amorphous InGaZnO4 (cooled at 270 K/ps), O atom (bonded to 2 In and 2 Zn; to 2 In and 1 Zn without the defect; 3.08 Å from the defect) at interstitial H (charge +1; as a hydroxyl; nearest metals Zn at 2.4 Å, Zn at 2.6 Å, In at 2.7 Å, Ga at 3.0 Å and In at 3.0 Å)
functional: r²SCAN
remark: not checked against measurements; a learned potential made the glass; includes a lasting rearrangement of the glass; without the cell's charged background, about 0.2 eV higher per unit of positive charge; with the core hole its sign may differ
O 1s binding energy shift without final-state effects, relative to the O average in the defect-free film: -0.14 eV
initial-state O 1s core-level binding energy shift relative to the same atom in the defect-free structure: 0.21 eV

amorphous In-Ga-Zn oxide (In:Ga:Zn = 2:1:1), O atom (bonded to 3 In and 1 Ga; 2.52 Å from the defect) at an O vacancy (charge +2; the missing O was bonded to 3 In and 1 Zn; nearest metals In at 2.2 Å, In at 2.2 Å, In at 2.4 Å, Zn at 2.9 Å and In at 3.6 Å)
functional: r²SCAN
remark: not checked against measurements; a learned potential made the glass; includes a lasting rearrangement of the glass; without the cell's charged background, about 0.2 eV higher per unit of positive charge; with the core hole its sign may differ
O 1s binding energy shift without final-state effects, relative to the O average in the defect-free film: 0.54 eV
initial-state O 1s core-level binding energy shift relative to the same atom in the defect-free structure: 0.19 eV